First-principles data

α-cristobalite SiO2(101) surface with 4.9 NH2/nm², band of the skeletal bend at N bonded to two C and Hf (mixed with the skeletal bend at Hf bonded to five N; the lower in wavenumber of 2 such; one mode per cell) at the reacting site after the step N-H* + Hf(NEtMe)4 → N-Hf(NEtMe)3* + HNEtMe, 1.6 nm² cell
functional: rev-vdW-DF2
remark: not checked against measurements; one of several forms of this termination; the product may have lower forms; less sure, as it couples to atoms that were held
infrared intensity (per cell, field normal to the surface): 8.2 km/mol

Si(001)-2×1 surface without adsorbates, band of the wag of SiH2 bonded to C and Ge (mixed with the rock of CH3 bonded to Si; one mode per cell) at the reacting site after the step SiH3CH3(g) → SiH2CH3* + H* (at neighbouring atoms of two dimers in one row (bare Ge and bare Ge)), 2.4 nm² cell
functional: r2SCAN+rVV10
remark: not checked against measurements; this method's intensities are noisy on Si and Ge, and weak ones by twofold or more; the product may have lower forms
infrared intensity (per cell, field normal to the surface): 3.3 km/mol

β-Si3N4(0001) functionalized with NH2 at 6.0/nm² and NH at 6.0/nm², band of the rock of CH3 bonded to Si (the highest in wavenumber of 3 such; 3 modes per cell) at the reacting site after the step N-H* + SiMe3Cl → N-SiMe3* + HCl, 1.5 nm² cell
functional: DFT (PBEsol)
remark: not checked against measurements; the product may have lower forms; rough, from few k-points
infrared intensity (per cell, summed over both in-plane directions): 410 km/mol